Simulation summary

According to TASK, monoclinic ordered Zr0.5Ti0.5SnS4 (C2/m) has a theoretical width of the largest electronic gap close to E_F of 0.888 eV and a theoretical HOMO-LUMO gap of 0.888 eV.